Computed values

| Crystal | Case | Functional | Remark | O 1s BE (vs. E_vac of the adsorbate-free surface, one-point calibration to experiment) [eV] | Binding energy offset of the oxygen 1s photoemission peak from the substrate's own peak [eV] |
|---|---|---|---|---|---|
| clean amorphous InGaZnO4 surface | O atom (bonded to Mo) of intact adsorbed MoO2Cl2, θ = 0.86 nm⁻² | PBEsol ΔSCF on r²SCAN+rVV10 geometries | its lab check passed, but had no case like this; one small patch, and a learned potential made the glass; partly dissociated, with a bond stretched by over 18%; at best metastable, as a reacted form is lower; less sure, as electrons probably drifted into a level that the hole pulls down | 537.22 | 1.13 |